{"compound": "gaseous SbMe2(NEtMe)⁺", "system": "doublet, cation of: (ethylmethylamido)dimethylantimony", "method": "ωB97X-D3(BJ)", "Sb-C distance (center to ligand) [Å]": 2.120, "Sb-N distance [Å]": 2.111, "C-Sb-C angle [degrees]": 97, "smallest C-Sb-N angle [degrees]": 94, "largest C-Sb-N angle [degrees]": 95}